Computed values

Calculations on trigonal NiCu$_2$ (space group P$\bar{3}$m1, No. 164) with PBEsol yield a formation energy from the elements of 0.00 eV atom⁻¹.

Calculations on cubic Ca$_2$Ge (under biaxial strain of +0.75% in the (001) plane) with r²SCAN yield a total energy per atom referenced to zero strain of 0.888 meV/atom and an avg. in-plane stress (+ = tension) of 0.719 GPa.

With HSE06, we obtain for rhombohedral Ti$_2$GaP (space group R$\bar{3}$m, No. 166) a formation energy from the elements of -0.80 eV atom⁻¹.

Calculations on Mn3Ga2Al (space group Cmmm) with HSE06 (remark: doubtful) yield a formation energy from the elements of -0.12 eV atom⁻¹.

With LDA, we obtain for trigonal KLiBe$_2$P$_2$ (space group P$\bar{3}$m1, No. 164) (remark: doubtful: it includes the strain energy of another functional's geometry) a formation energy from the elements of -0.52 eV atom⁻¹.

With r²SCAN, we obtain for Hf3Al2B4 (space group R32) (+1.6% uniaxial strain along [1-100]) a computed bandgap of 0.00 eV.

Calculations on trigonal PtAs (space group P$\bar{3}$m1, No. 164) with r²SCAN yield a formation energy from the elements of -0.40 eV atom⁻¹.

With r²SCAN, we obtain for tetragonal CdNbPd$_2$ (space group P4/mmm, No. 123) an electronic density of states near the Fermi level (within about 0.2 eV) of 0.474 states/eV per atom and an average Fermi velocity of 5.495 10⁵ m/s.

Calculations on monoclinic Hf$_2$HgI$_2$Br$_2$ (space group C2/m, No. 12) with PET-OMAD-S (machine-learned potential) yield a volume per atom of 31.0 Å^3/atom.

Calculations on orthorhombic In$_2$Ga$_2$AlAs$_5$ (space group Imm2, No. 44) with r2SCAN+D3(BJ) yield a formation energy from the elements of -0.43 eV atom⁻¹.

Calculations on monoclinic AlVO$_4$ (space group P2/c, No. 13) with r²SCAN yield a wavenumber of the lowest-lying optical phonon at the Brillouin zone centre (negative if imaginary) of 127.4 cm⁻¹, an average high-frequency dielectric constant of 6.267 and a static refractive index n(0) averaged over directions of 2.503.

When unstrained CuAlSe2 (chalcopyrite, I-42d) is measured, the band gap is 2.67 eV. With r²SCAN, we obtain for chalcopyrite CuAlSe$_2$ (space group I$\bar{4}$2d, No. 122) (under biaxial strain of -2% in the (100) plane) a computed lowest direct band-gap energy E$_{dir}$ of 1.577 eV.

Calculations on orthorhombic In$_4$AlPAs$_4$ (space group Imm2, No. 44) (ε = +3% along [100], all other strain components zero) with PBEsol yield a wavenumber of the lowest-lying optical phonon at the Brillouin zone centre (negative if imaginary) of 44.89 cm⁻¹.

Calculations on L12 AuNi$_3$ with PBEsol yield a bulk modulus B$_0$ of 212 GPa.

Calculations on rhombohedral ZnSc$_4$P$_4$S (space group R3m, No. 160) with r²SCAN yield a computed lowest direct band-gap energy E$_{dir}$ of 1.597 eV.

Calculations on cubic InNbF$_6$ (space group Fm$\bar{3}$m, No. 225) with SevenNet-0 (machine-learned potential) yield a wavenumber of the lowest-lying optical phonon at the Brillouin zone centre (negative if imaginary) of 22.93 cm⁻¹.